DFT-HSE06 gives Ca2MgSbBi(010) (#36) (8.7 Å film) a calculated minimum vertical band gap of 0.968 eV.